Computed values

## V6AuSi in Pm-3
DFT-r2SCAN results
shear modulus G: 102 GPa
elastic modulus (E): 263 GPa
Poisson's ratio: 0.29
volumetric mass density: 8.13 g/cm3
bulk modulus: 205 GPa
universal elastic anisotropy index: 0.10

## RuSbO4 in P21/c
DFT-r2SCAN results
shear modulus G: 103 GPa
elastic modulus (E): 268 GPa
Poisson's ratio: 0.30
volumetric mass density: 7.04 g/cm3
bulk modulus: 225 GPa
universal elastic anisotropy index: 2.2

## Pt3Si4TiY2 in P-4m2, No. 115
DFT-r2SCAN results
shear modulus G: 57.5 GPa
elastic modulus (E): 153 GPa
Poisson's ratio: 0.33
volumetric mass density: 8.79 g/cm3
bulk modulus: 153 GPa
universal elastic anisotropy index: 0.09

## Ca2Cu6Ge5 in I4/mmm, No. 139
DFT-r2SCAN results
shear modulus G: 37.3 GPa
elastic modulus (E): 98.7 GPa
Poisson's ratio: 0.32
volumetric mass density: 6.33 g/cm3
bulk modulus: 93.1 GPa
universal elastic anisotropy index: 0.44

## CoGeMn in P-62m, No. 189
DFT-r2SCAN results
shear modulus G: 80.5 GPa
elastic modulus (E): 203 GPa
Poisson's ratio: 0.26
volumetric mass density: 8.15 g/cm3
bulk modulus: 134 GPa
universal elastic anisotropy index: 0.25

## AlFeGe in I4mm, No. 107
DFT-r2SCAN results
shear modulus G: 84.2 GPa
elastic modulus (E): 209 GPa
Poisson's ratio: 0.24
volumetric mass density: 6.57 g/cm3
bulk modulus: 134 GPa
universal elastic anisotropy index: 1.0

## Al4Ni2Sc3 in P-6, No. 174
DFT-r2SCAN results
shear modulus G: 60.1 GPa
elastic modulus (E): 152 GPa
Poisson's ratio: 0.26
volumetric mass density: 4.01 g/cm3
bulk modulus: 106 GPa
universal elastic anisotropy index: 2.3

## Sr4CaYCu4Ga2O14 in C2
DFT-r2SCAN results
shear modulus G: 63.2 GPa
elastic modulus (E): 162 GPa
Poisson's ratio: 0.29
volumetric mass density: 5.48 g/cm3
bulk modulus: 125 GPa
universal elastic anisotropy index: 0.13

## Au2Zn3 in Cmcm, No. 63
DFT-r2SCAN results
shear modulus G: 34.4 GPa
elastic modulus (E): 94.4 GPa
Poisson's ratio: 0.37
volumetric mass density: 12.8 g/cm3
bulk modulus: 124 GPa
universal elastic anisotropy index: 0.93

## Ni3Rh in I4/mmm, No. 139
DFT-r2SCAN results
shear modulus G: 103 GPa
elastic modulus (E): 269 GPa
Poisson's ratio: 0.30
volumetric mass density: 10.1 g/cm3
bulk modulus: 225 GPa
universal elastic anisotropy index: 0.76

## CuV2Te2O10 in P-1
DFT-r2SCAN results
shear modulus G: 44.6 GPa
elastic modulus (E): 109 GPa
Poisson's ratio: 0.22
volumetric mass density: 5.40 g/cm3
bulk modulus: 58.6 GPa
universal elastic anisotropy index: 1.9

## IrNb2Pd in P4/mmm, No. 123
DFT-r2SCAN results
shear modulus G: 95.8 GPa
elastic modulus (E): 253 GPa
Poisson's ratio: 0.32
volumetric mass density: 12.6 g/cm3
bulk modulus: 232 GPa
universal elastic anisotropy index: 1.5

## Ba2Co2F11 in P32, No. 145
r2SCAN+U results
shear modulus G: 14.7 GPa
elastic modulus (E): 33.1 GPa
Poisson's ratio: 0.13
volumetric mass density: 4.32 g/cm3
bulk modulus: 13.4 GPa
universal elastic anisotropy index: 0.58

## Ge3Pr2Zn6 in P-62m, No. 189
DFT-r2SCAN results
shear modulus G: 57.7 GPa
elastic modulus (E): 141 GPa
Poisson's ratio: 0.22
volumetric mass density: 7.17 g/cm3
bulk modulus: 84.8 GPa
universal elastic anisotropy index: 0.01

## Heusler Cu2TiIn in Fm-3m
DFT-r2SCAN results
shear modulus G: 53.0 GPa
elastic modulus (E): 141 GPa
Poisson's ratio: 0.33
volumetric mass density: 8.08 g/cm3
bulk modulus: 135 GPa
universal elastic anisotropy index: 2.5

## Al2MgPt2Y in P-3m1, No. 164
DFT-r2SCAN results
shear modulus G: 42.9 GPa
elastic modulus (E): 114 GPa
Poisson's ratio: 0.33
volumetric mass density: 8.45 g/cm3
bulk modulus: 103 GPa
universal elastic anisotropy index: 0.54

## InPd4Sb3 in Imm2, No. 44
DFT-r2SCAN results
shear modulus G: 32.6 GPa
elastic modulus (E): 89.5 GPa
Poisson's ratio: 0.37
volumetric mass density: 9.23 g/cm3
bulk modulus: 116 GPa
universal elastic anisotropy index: 1.5

## Ge4IrPt3Sc2 in P-4m2, No. 115
DFT-r2SCAN results
shear modulus G: 41.9 GPa
elastic modulus (E): 116 GPa
Poisson's ratio: 0.38
volumetric mass density: 11.1 g/cm3
bulk modulus: 158 GPa
universal elastic anisotropy index: 1.0

## Mn3Cr(PO4)6 in R3
r2SCAN+U results
shear modulus G: 54.5 GPa
elastic modulus (E): 132 GPa
Poisson's ratio: 0.21
volumetric mass density: 3.24 g/cm3
bulk modulus: 74.8 GPa
universal elastic anisotropy index: 0.36

## CuDyPb in P63mc, No. 186
DFT-r2SCAN results
shear modulus G: 51.9 GPa
elastic modulus (E): 128 GPa
Poisson's ratio: 0.23
volumetric mass density: 10.8 g/cm3
bulk modulus: 77.8 GPa
universal elastic anisotropy index: 0.16

## AuBaBiTe3 in P21/m, No. 11
r2SCAN+rVV10 results
shear modulus G: 18.3 GPa
elastic modulus (E): 46.8 GPa
Poisson's ratio: 0.28
volumetric mass density: 7.57 g/cm3
bulk modulus: 34.0 GPa
universal elastic anisotropy index: 1.1

## TlAlF4 in C2/c
DFT-r2SCAN results
shear modulus G: 30.3 GPa
elastic modulus (E): 75.9 GPa
Poisson's ratio: 0.25
volumetric mass density: 6.25 g/cm3
bulk modulus: 51.1 GPa
universal elastic anisotropy index: 1.1
observed: TlAlF4 (tetragonal, P4/mmm): density 6.09 g/cm³

## As2F12Sr in I-42d, No. 122
DFT-r2SCAN results
shear modulus G: 1.8 GPa
elastic modulus (E): 4.9 GPa
Poisson's ratio: 0.38
volumetric mass density: 2.98 g/cm3
bulk modulus: 6.7 GPa
universal elastic anisotropy index: 3.2

## BaAu2SnSi in P4/nmm
DFT-r2SCAN results
shear modulus G: 31.0 GPa
elastic modulus (E): 81.8 GPa
Poisson's ratio: 0.32
volumetric mass density: 9.54 g/cm3
bulk modulus: 75.4 GPa
universal elastic anisotropy index: 0.26

## Al3AuLa3Sn2 in P-62m, No. 189
DFT-r2SCAN results
shear modulus G: 24.5 GPa
elastic modulus (E): 65.3 GPa
Poisson's ratio: 0.33
volumetric mass density: 6.74 g/cm3
bulk modulus: 64.8 GPa
universal elastic anisotropy index: 5.6

## Ga8PdSc2 in P4/mmm, No. 123
DFT-r2SCAN results
shear modulus G: 38.5 GPa
elastic modulus (E): 101 GPa
Poisson's ratio: 0.31
volumetric mass density: 6.67 g/cm3
bulk modulus: 89.4 GPa
universal elastic anisotropy index: 0.40

## O8P2VZr in C2/m, No. 12
r2SCAN+U results
shear modulus G: 59.2 GPa
elastic modulus (E): 147 GPa
Poisson's ratio: 0.24
volumetric mass density: 3.86 g/cm3
bulk modulus: 82.8 GPa
universal elastic anisotropy index: 0.95

## YPt4ZnAl2 in R-3m
DFT-r2SCAN results
shear modulus G: 59.0 GPa
elastic modulus (E): 156 GPa
Poisson's ratio: 0.32
volumetric mass density: 12.2 g/cm3
bulk modulus: 142 GPa
universal elastic anisotropy index: 0.28

## Bi2Ca2SeSr2 in I4/mmm, No. 139
r2SCAN+rVV10 results
shear modulus G: 23.1 GPa
elastic modulus (E): 57.1 GPa
Poisson's ratio: 0.24
volumetric mass density: 5.05 g/cm3
bulk modulus: 36.5 GPa
universal elastic anisotropy index: 1.1

## AuLa2Pd9 in P4/mmm, No. 123
DFT-r2SCAN results
shear modulus G: 39.7 GPa
elastic modulus (E): 108 GPa
Poisson's ratio: 0.36
volumetric mass density: 11.3 g/cm3
bulk modulus: 130 GPa
universal elastic anisotropy index: 0.38

## Ba2HfO6Ru in Fm-3m, No. 225
DFT-r2SCAN results
shear modulus G: 92.5 GPa
elastic modulus (E): 236 GPa
Poisson's ratio: 0.28
volumetric mass density: 7.92 g/cm3
bulk modulus: 176 GPa
universal elastic anisotropy index: 0.10

## FeHf5Mn4 in P4/mmm, No. 123
DFT-r2SCAN results
shear modulus G: 59.1 GPa
elastic modulus (E): 147 GPa
Poisson's ratio: 0.24
volumetric mass density: 11.5 g/cm3
bulk modulus: 91.2 GPa
universal elastic anisotropy index: 0.42